First-principles data

1. LaTh2PuS4 (P2/m, no. 10): DFT (r2SCAN) energy above hull 19 meV/atom
2. Hg(PF6)Br (P1): r²SCAN+rVV10 field gradient Vzz (Hg) -31.9 ×10²¹ V/m², field gradient's asymmetry (Hg) 0.33, quadrupole coupling size (Hg) 299 MHz, highest NQR line (Hg) 152 MHz
3. Pd6PtAu2 (C2/m, no. 12): DFT (r2SCAN) field gradient Vzz (Pt) -0.85 ×10²¹ V/m², field gradient's asymmetry (Pt) 0.38, field gradient Vzz (Au) -1.12 ×10²¹ V/m², field gradient's asymmetry (Au) 0.13, quadrupole coupling size (Au) 14.7 MHz, highest NQR line (Au) 7.40 MHz
4. Y2FeB (R3m, no. 160): r²SCAN with spin–orbit coupling orbital moments (spins along c, Fe) 0.028 μB, orbital moments (spins along c, B) -0.008 μB, orbital moments (spins along a, Fe) 0.032 μB, orbital moments (spins along a, B) -0.003 μB
5. SrLaAuTe3 (Cmcm), 197Au Mössbauer spectrum: r²SCAN+rVV10 quadrupole splitting (Au) -0.81 mm/s, field gradient Vzz (Au) -6.81 ×10²¹ V/m², field gradient's asymmetry (Au) 0.88
6. RuAsTe (P21/c, no. 14), arsenic vacancy (VAs): DD-RSH-CAM transition level above valence band (+1/0) 0.12 eV, transition level below conduction band (+1/0) 1.44 eV, transition level above valence band (0/-1) 0.60 eV, transition level below conduction band (0/-1) 0.96 eV
7. Y2ScN3 (P-3m1, no. 164), substitutional manganese on the scandium site (MnSc): hybrid DFT (HSE06) transition level above valence band (+1/0) 0.37 eV, transition level below conduction band (+1/0) 0.63 eV, transition level above valence band (0/-1) 0.73 eV, transition level below conduction band (0/-1) 0.26 eV
8. ScNiRhIr (Pmmm), 193Ir Mössbauer spectrum: DFT (r2SCAN) quadrupole splitting (Ir) -2.05 mm/s, field gradient Vzz (Ir) -13.1 ×10²¹ V/m², field gradient's asymmetry (Ir) 0.29
9. La3Pt3Bi4 (I-43d, no. 220): r²SCAN+rVV10 field gradient Vzz (Pt) -5.27 ×10²¹ V/m², field gradient's asymmetry (Pt) 0.00
10. VFeRuIr (Pmmm, no. 47), Ir-193 Mossbauer data: DFT (r2SCAN) quadrupole splitting (Ir) 2.50 mm/s, field gradient Vzz (Ir) 16.0 ×10²¹ V/m², field gradient's asymmetry (Ir) 0.31
11. RbPaIrO6 (Imma, no. 74), Ir-193 Mossbauer data: DFT (r2SCAN) quadrupole splitting (Ir) 1.77 mm/s, field gradient Vzz (Ir) 11.4 ×10²¹ V/m², field gradient's asymmetry (Ir) 0.20
12. FeB (Cmcm): r²SCAN with spin–orbit coupling orbital moments (spins along c, Fe) 0.027 μB, orbital moments (spins along a, Fe) 0.038 μB
13. BaCu2P4 (Fddd), electrons: r²SCAN with spin–orbit coupling (remark: The undoped crystal's own electrons and holes change the coefficient by 10 μV/K or more up to 10²¹ per cm³ at 300 K, up to 10²¹ at 600 K and up to 10²¹ at 900 K, and the second set's often at heavier doping and lower temperature too. Those values, of which some even have their sign reversed, hang on the overlap, and on giving electrons and holes the same relaxation time. r2SCAN can close a real gap. HSE06 gives these bands no gap) Seebeck coefficient at 600 K (doping 1e+19 per cm³) 1 μV/K, Seebeck coefficient at 600 K (doping 1e+20 per cm³) -3 μV/K
14. Ni2MnTi3(PO4)6 (R3): r²SCAN+U rms displacement at 298 K (P, c) 0.074 Å, rms displacement at 298 K (P, perpendicular to c) 0.063 Å, rms displacement at 298 K (O, c) 0.096 Å, rms displacement at 298 K (O, perpendicular to c) 0.097 Å
15. Co2Ga (Pnma): r²SCAN with spin–orbit coupling magnetic anisotropy constant 0.24 MJ/m³, magnetic anisotropy energy 0.027 meV per magnetic atom, magnetic anisotropy field 0.61 T, magnetic hardness parameter 0.56, bound on the energy product 192 kJ/m³
16. α-GeTe (R3m, no. 160): r²SCAN+rVV10 elastic constant C33 40.3 GPa, elastic constant C44 34.5 GPa, elastic constant C66 40.8 GPa
17. CaF2(111) on a Bi2Se3O10(110) substrate: r²SCAN+rVV10 with HSE06 band edges (remark: this method missed its lab check) conduction offset (film less substrate) 3.24 eV
18. Bi3Mn4O12(NO3) (P312, no. 149): r²SCAN+U+rVV10 rms displacement along one axis at 0 K (Bi) 0.031 Å, rms displacement along one axis at 0 K (Mn) 0.035 Å, rms displacement along one axis at 0 K (N) 0.059 Å, rms displacement along one axis at 0 K (O) 0.062 Å
19. BeS(111)A on a BAs(111)B substrate, coincidence cell 4: hybrid DFT (HSE06) (remark: not checked against measurements) conduction offset (film less substrate) 0.45 eV
20. Ti2RhAl3 (P63/mmc, no. 194): r²SCAN with spin–orbit coupling magnetic anisotropy constant 0.18 MJ/m³, magnetic anisotropy energy 0.053 meV per magnetic atom
21. film of CuAl(10-1) on B4C(010): r²SCAN+rVV10 (remark: this method failed a lab check: work of separation) work of separation 3.57 J/m²
22. CsK2OsBr8 (P2/m, no. 10): r²SCAN+rVV10 field gradient Vzz (Os) 35.6 ×10²¹ V/m², field gradient's asymmetry (Os) 0.08, quadrupole coupling size (Os) 739 MHz, highest NQR line (Os) 370 MHz
23. alpha-TiNBr (Pmmn), C on N's site, in equilibrium with the phases into which the crystal would decompose: r²SCAN+rVV10 with HSE06 band edges (remark: further charges may be stable) formation energy with Fermi level at valence band top (charge +3) -0.12 eV
24. CaCoO(AsO4) (P212121): r²SCAN+U mean Bader charge (Ca) 1.66 e, mean Bader charge (Co) 1.73 e, mean Bader charge (As) 2.80 e, mean Bader charge (O) -1.24 e